Computed values

Formula  Case  Theory  Remark  Result
amorphous Si3N4 with 4.3 NH2 and 4.3 NH per 100 Å² of surface  reaction NH2* + tBuCOOH → O2CtBu* + NH3 (tBuCOOH = pivalic acid), 1.16 nm² cell  r2SCAN+rVV10  this method missed its lab check on barriers; its edge-sharing tetrahedra may be unusually reactive; one patch of a glass that a learned potential made; the slab has a lower form  activation barrier (from the adsorbed state) 0.80 eV; transition-state energy (relative to the separated reactants) -0.27 eV
otherwise clean Si(001)-2×1 with one P atom in the nearest top site of the same kind that isn't bonded to the site  reaction Cl* + H* → HCl(g) (recombinative desorption) at the two atoms of one dimer (Si-Cl and Si-H), 2.36 nm² cell  r2SCAN+rVV10  this method missed its lab check on barriers; no saddle was found  activation barrier 2.95 eV
amorphous SiO2 surface with an OH density of 4.1 nm⁻²  reaction CHO2* + H2 → HCOOH + H* at a full inhibitor layer of HCOOH (bound by HCOOH + OH* → CHO2* + H2O; 4.1 per nm²), 1.45 nm² cell  HSE06-D3(BJ)//r2SCAN+rVV10  r2SCAN+rVV10 missed its lab check on layers' densities and losses; one patch of a glass that a learned potential made; the slab has a lower form  activation barrier (from the adsorbed state) 1.18 eV; transition-state energy (relative to the separated reactants) 1.06 eV; reaction energy (from the separated reactants to the adsorbed products) 0.32 eV; reaction energy (from the separated reactants to the separated products) 0.83 eV; desorption energy of the gaseous product 0.51 eV
bare TiN(100)  reaction Hf(NMe2)4 → C8H23HfN4* + H* (by C-H scission, on the surface's metal atoms; Hf(NMe2)4 = tetrakis(dimethylamido)hafnium) at a full inhibitor layer of pyridine (bound by pyridine → C5H4N* + ½ H2; 4.5 per nm²), less one molecule per cell,, 1.78 nm² cell  r2SCAN+rVV10  not checked against measurements; a higher saddle may lie on the way; its electronic state is in doubt  activation barrier (from the adsorbed state) 2.37 eV
amorphous TiO2 surface with an OH density of 4.1 nm⁻²  reaction MoCl5 → MoCl4* + Cl* at a full inhibitor layer of aniline (bound by aniline + OH* → C6H6N* + H2O; 2.7 per nm²), 1.46 nm² cell  optB88-vdW//r2SCAN+rVV10  not checked against measurements; its electronic state is in doubt; one patch of a glass that a learned potential made  activation barrier (from the adsorbed state) 0.39 eV; reaction energy (from the separated reactants to the adsorbed products) -1.94 eV
otherwise hydrogen-terminated Si(110) surface  reaction Ge2H6(g) → GeH3* + GeH3* (dissociative adsorption) at two bonded surface atoms (bare Si and bare Si), 1.25 nm² cell  HSE06-D3(BJ)//r2SCAN+rVV10 with a ωB97M-V cluster correction  r2SCAN+rVV10 missed its lab check on barriers  activation barrier (from the adsorbed state) 0.62 eV; transition-state energy (relative to the separated reactants) 0.03 eV; overall barrier (largest rise from any state to a later one) 0.62 eV
otherwise clean Si(001)-2×1, with its top layer of Ge  reaction SnH2* → Sn* + H2(g) (elimination from an adsorbed fragment; the group's H leaves with one of its own H atoms) bridging the two atoms of one dimer (Ge and Ge), 2.36 nm² cell  r2SCAN+rVV10  not checked against measurements; the surface rearranged as it relaxed  activation barrier (from the start of the path) 0.84 eV; reverse barrier (from the adsorbed products) 0.88 eV
OH-terminated monoclinic HfO2(-111) (2.3 terminal and 2.3 bridging OH nm⁻²)  reaction Hf(NMe2)4 → HfC6H18N3* + C2H6N(H)* (in which the surface's O-H bond parts, with what it took from the surface in brackets; Hf(NMe2)4 = tetrakis(dimethylamido)hafnium), 1.31 nm² cell  ωB97M-V//r2SCAN+rVV10  r2SCAN+rVV10 missed its lab check on barriers  activation barrier (from the adsorbed state) 1.30 eV; transition-state energy (relative to the separated reactants) -2.05 eV
clean ruthenium (0001) surface  reaction [C4H10O3P]H* + MoCl5 → [C4H10O3P]MoCl4* + HCl at a full inhibitor layer of butylphosphonic acid (bound by BuPO3H2 → PC4H10O3* + ½ H2; 5.7 per nm²), 1.57 nm² cell  rev-vdW-DF2//r2SCAN+rVV10  not checked against measurements; from a constrained structure, not a true saddle; the adsorbed precursor is ionized, so this holds only at about one per cell; the reference layer relaxed to a lower form  activation barrier (from the adsorbed state) 4.30 eV
amorphous InGaZnO4 surface with an OH density of 6.9 nm⁻²  reaction O-H* + O-HfCl3* → (O)2HfCl2* + HCl (later ligand exchange; following O-H* + HfCl4 → O-HfCl3* + HCl; the grafted Hf is bonded to one O and one OH of the surface), 1.16 nm² cell  HSE06-D3(BJ)//r2SCAN+rVV10  r2SCAN+rVV10 missed its lab check on barriers; a higher saddle may lie on the way; no saddle was found; one patch of a glass that a learned potential made  activation barrier 1.56 eV
non-crystalline RuO2 skin on Ru(0001) carrying 3.8 OH groups per nm² (native oxide of ruthenium, modelled)  reaction pyridine → C5H5N* (in which its C bonds to the surface's O), 1.57 nm² cell  optB88-vdW//r2SCAN+rVV10  r2SCAN+rVV10 missed its lab check on barriers; a higher saddle may lie on the way; includes a rearrangement of the surface; its electronic state is in doubt; one patch of a glass that a learned potential made  activation barrier (from the adsorbed state) 1.94 eV
InAs(110) clean surface  reaction Al(CH3)3(g) → Al(CH3)2* + CH3* (dissociative adsorption; Al(CH3)2 goes to the As atom and CH3 to the In atom) at two bonded surface atoms (bare In and bare As), 1.57 nm² cell  ωB97M-V//r2SCAN+rVV10  r2SCAN+rVV10 missed its lab check on barriers  activation barrier (from the adsorbed state) 0.42 eV; transition-state energy (relative to the separated reactants) -0.79 eV; reverse barrier 0.38 eV
2×1-reconstructed clean Si(001) surface at +3.0% biaxial in-plane strain  reaction 2 Sb (top layer) → Sb2(g) + a dimer vacancy (desorption of a group V dimer) at the two atoms of one dimer (bare Sb and bare Sb), 2.51 nm² cell  RPBE//r2SCAN+rVV10  not checked against measurements; no saddle was found  activation barrier 4.59 eV
amorphous Al2O3 surface with an OH density of 7.2 nm⁻²  reaction C5H7O2* + H* → Hacac at a full inhibitor layer of acetylacetone (enol) (bound by Hacac + OH* → C5H7O2* + H2O; 3.6 per nm²), 1.11 nm² cell  optB88-vdW//r2SCAN+rVV10  r2SCAN+rVV10 missed its lab check on layers' densities and losses; one patch of a glass that a learned potential made; the slab has a lower form  activation barrier 1.21 eV; reaction energy (to the adsorbed products) 0.58 eV; reaction energy (to the separated products) 1.34 eV; desorption energy of the gaseous product 0.76 eV
GaN(10-10) clean surface  reaction N2H4(g) → N2H3* + H* (dissociative adsorption; N2H3 goes to the Ga atom and H to the N atom) at two bonded surface atoms (bare Ga and bare N), 1.32 nm² cell  RPBE//r2SCAN+rVV10  r2SCAN+rVV10 missed its lab check on barriers  activation barrier (from the adsorbed state) 0.62 eV; transition-state energy (relative to the separated reactants) -0.61 eV; reverse barrier 1.56 eV
H-covered Ge(100)-(2×1) at 1 ML (one H per dimer atom)  reaction Ge-H* + AlMe3 → Ge-AlMe2* + CH4 (ligand exchange on a hydrogen-ended surface), 1.28 nm² cell  HSE06-D3(BJ)//r2SCAN+rVV10  not checked against measurements  activation barrier (from the adsorbed state) 0.83 eV; transition-state energy (relative to the separated reactants) 0.12 eV; reverse barrier (from the adsorbed products) 1.46 eV; overall barrier (largest rise from any state to a later one, desorption included) 0.83 eV
otherwise clean germanium (001)-(2×1) surface  reaction H* + H* → H2(g) (recombinative desorption) at the two atoms of one dimer (Ge-H and Sn-H), 2.56 nm² cell  RPBE//r2SCAN+rVV10  r2SCAN+rVV10 missed its lab check on barriers; the surface rearranged as it relaxed  activation barrier 1.32 eV; reverse barrier (from the adsorbed products) 0.98 eV
amorphous Ta2O5 with 4.7 OH per nm²  reaction O-H* + HfCp2Me2 → O-Hf(C5H5)Me2* + CpH (HfCp2Me2 = bis(cyclopentadienyl)dimethylhafnium), 1.27 nm² cell  ωB97M-V//r2SCAN+rVV10  r2SCAN+rVV10 missed its lab check on barriers; one patch of a glass that a learned potential made; the slab has a lower form  activation barrier (from the adsorbed state) 1.59 eV; transition-state energy (relative to the separated reactants) 0.12 eV
amorphous WO3 with 4.1 OH per nm² (a model of tungsten's native oxide), carrying the product of O-H* + MoO2Cl2 → O-MoO2Cl* + HCl  reaction MoO2Cl* + H2 → MoHOCl(OH)*, 1.46 nm² cell  rev-vdW-DF2//r2SCAN+rVV10  not checked against measurements; one patch of a glass that a learned potential made; the precursor's own reaction is doubtful  activation barrier (from the adsorbed state) 1.78 eV; transition-state energy (relative to the separated reactants) 1.74 eV; reaction energy (from the separated reactants to the adsorbed products) 0.63 eV
glassy MgSiO3  reaction Si-O + H2O → Si-OH + H-O of one molecule with one Si-O bond, at one 1.71 Å bond picked for a low product, with the attacked Si bonded to 4 O, and the leaving O to 2 Si and 1 Mg at angles of 112° and 112° to the bond  r2SCAN on r2SCAN+rVV10 geometries  barely checked against measurements; a learned potential made the glass; other bonds change too; probably about 0.2 eV too low, to judge by coupled cluster on molecules; the search is unsure in glasses with a metal; includes the molecule's move from another atom, where it may react more easily  activation barrier (from the molecule's lowest state beside the bond) 2.48 eV
Pt(111), with a quarter layer of O in fcc hollows (2×2)  reaction Ru(dmbd)(CO)3 → C9H9O3Ru* + H* (dissociative adsorption; dmbd = 2,3-dimethylbutadiene), 1.07 nm² cell  r2SCAN+rVV10  this method missed its lab check on barriers; a higher saddle may lie on the way; its electronic state is in doubt  activation barrier (from the adsorbed state) 1.39 eV; transition-state energy (relative to the separated reactants) -0.34 eV; reverse barrier 0.37 eV; overall barrier (largest rise from any state to a later one) 1.39 eV
ZrF4(-111) in the β phase  ligand transfer F* + Si(CH3)4 → CH3* + SiF(CH3)3, which hands CH3 to a top Zr atom (originally bonded to 6 F), 1.80 nm² cell  ωB97M-V//r2SCAN+rVV10  r2SCAN+rVV10 missed its lab check on barriers  activation barrier (from the adsorbed state) 1.89 eV; transition-state energy (relative to the separated reactants) 1.38 eV; reverse barrier (from the adsorbed products) 1.45 eV; overall barrier (largest rise from any state to a later one, desorption included) 1.89 eV
Re(0001) with its terrace covered by 1.0 F per nm²  etch step *ReF2 + *F → ReF3(g) (the Re is an adatom, and takes F from the terrace), 1.05 nm² cell  RPBE//r2SCAN+rVV10  not checked against measurements  activation barrier 0.41 eV; reverse barrier (from the adsorbed products) 0.46 eV
clean copper (111) surface  reaction C5H9O2* + H2O → tBuCOOH + OH* at a full inhibitor layer of pivalic acid (bound by tBuCOOH → C5H9O2* + ½ H2; 3.4 per nm²), 1.48 nm² cell  optB88-vdW//r2SCAN+rVV10  r2SCAN+rVV10 missed its lab check on layers' densities and losses; a higher saddle may lie on the way  activation barrier (from the adsorbed state) 0.76 eV; transition-state energy (relative to the separated reactants) -0.28 eV
otherwise H-covered 4H-SiC(11-20)  reaction C2H4(g) → C2H4* (addition to dangling bonds; one C atom bonds to the bare site) at a bare Si atom, a neighbouring C bears H, 1.07 nm² cell  r2SCAN+rVV10  this method missed its lab check on barriers; no saddle was found  activation barrier (from the start of the path) 0.00 eV
GaAs(110), with one OH on each top Ga and one H on each top As  etch step *Ga + *OH + HF(g) + H2O(g) → *Ga-F + H2O(g) + H2O(g) (HF turning OH into H2O, with H2O as the proton's relay), 1.35 nm² cell  r2SCAN+rVV10  not checked against measurements; the surface is metastable, as it has a lower form  activation barrier (from the adsorbed state) 0.13 eV; transition-state energy (relative to the separated reactants) -1.29 eV; reverse barrier (from the adsorbed products) 0.37 eV
clean Si(001)-2×1, strained by −1.5% in its plane  reaction Te (adatom) + Si (top layer) → Te (top layer) + Si (adatom) (an adatom's exchange into the top layer), 2.29 nm² cell  rev-vdW-DF2//r2SCAN+rVV10  not checked against measurements  activation barrier 1.64 eV; reverse barrier 1.04 eV
bare W(110)  reaction benzotriazole → C6H5N3* (with its ring open), 1.13 nm² cell  RPBE//r2SCAN+rVV10  r2SCAN+rVV10 missed its lab check on barriers  activation barrier (from the adsorbed state) 0.08 eV; transition-state energy (relative to the separated reactants) -1.35 eV
amorphous Si2N2O with 1.7 NH2, 3.4 OH and 3.4 NH per nm²  etch step (*NH)2(*O)SiF + HF(g) + H2O(g) → (*NH)2SiF2 + *OH + H2O(g) (HF breaking the Si-O back bond, with H2O as the proton's relay), at the Si that starts bonded to F at 1.59, O at 1.64, N at 1.69 and N at 1.71 Å, whose 1.64 Å bond breaks, 1.18 nm² cell  HSE06-D3(BJ)//r2SCAN+rVV10  r2SCAN+rVV10 missed its lab check on barriers; a lower path may exist; its edge-sharing tetrahedra may be unusually reactive; one patch of a glass that a learned potential made; one site of one small amorphous model; the surface is metastable, as it has a lower form  activation barrier (from the adsorbed state) 2.03 eV; transition-state energy (relative to the separated reactants) 0.91 eV; reverse barrier (from the adsorbed products) 2.12 eV
otherwise H-covered GaN(0001)  reaction CH3* + H* → CH4(g) (recombinative desorption) at two neighbouring top atoms (B-CH3 and Ga-H), H on three top atoms in four, 1.05 nm² cell  ωB97M-V//r2SCAN+rVV10  r2SCAN+rVV10 missed its lab check on barriers  activation barrier (from an intermediate) 2.72 eV; reverse barrier (from an intermediate) 2.69 eV